| formula | space group | system | method | remark | result |
|---|---|---|---|---|---|
| LiAuH₂ | R3̄m | (112̄0) face, 11.0 Å thick film | rSCAN | - | electron affinity 3.8 eV |
| λ-MnO₂ | - | point defect Cr_Mn, 1 in every 8 substituted | GGA-PBEsol | not the ground state | net spin moment of the cell 22.92 μB; largest spin moment on one atom 2.596 μB |
| La₂CoSi | R3m | (112̄0) face, 4.0 Å thick film | MVS | - | work function 3.0 eV |
| Mn₅Fe₂ | C2/c | (001) face, 9.4 Å thick film | PBEsol+DMFT | - | largest lasting moment of a d shell in the paramagnet 3.144 μB; largest instantaneous moment of a d shell 3.420 μB |
| Sr₄PdZn₃ | Pmm2 | point defect V_Zn⁰ (site 1 of 3), relative to the pure elements, supercell of 32 atoms | MACE-MPA-0 (machine-learned potential) | - | formation energy 0.7 eV |
| ordered Ba₂.₅Sr₀.₅TaN₃ | Amm2 | - | SCAN0 | - | calculated band gap 2.0 eV |
| HfZrGe2 | Pmc21 | Pb substituting for Ge (next to 2 Ge, 4 Hf and 3 Zr), 1 in 16 | r²SCAN | - | substitution energy 2.0 eV |
| gamma-K₂CO₃ | - | point defect V_C⁰, supercell size: 24 atoms | HISS | - | calculated widest gap near the Fermi level 5.105 eV; calculated gap between filled and empty levels 5.105 eV |